With DFT (PBEsol), we obtain for the band of the antisymmetric Si-H stretch of SiH3 bonded to Ge (2 modes per cell) at the reacting site after the step SiH4(g) → SiH3* + H* (at neighbouring atoms of two dimers in one row (bare Ge and bare Ge)) on bare Si(001)-2×1 (2.4 nm² per periodic cell) (remark: not checked against measurements; the product may have lower forms; rough, from few k-points) an integrated IR absorption intensity per cell, summed over both in-plane polarisations of 140 km/mol.

With rev-vdW-DF2, we obtain for the band of the torsion of OH bonded to Si (one mode per cell) at the reacting site before the step O-H* + SiMe2(NMe2)2 → O-SiMe(NMe2)2* + CH4 on amorphous SiO2 surface carrying 4.1 × 10¹⁴ OH/cm² (1.5 nm² per periodic cell) (remark: not checked against measurements; one small patch, and a learned potential made the glass; less sure, as it couples to atoms that were held) an IIR per cell (E ⊥ surface) of 18 km/mol.